Simulation summary

* tetragonal RhW (space group P4/mmm, No. 123), (110) face, 11.6 Å film: DFT-LDA (remark: doubtful: it includes the strain energy of another functional's geometry) surface energy 3.56 J/m2